When AlGa3S4I4 (Cm, no. 8) is calculated with HSE06+D3, the calculated direct band gap is 2.227 eV and the hole effective mass (harmonic mean over directions) is 0.762 m0.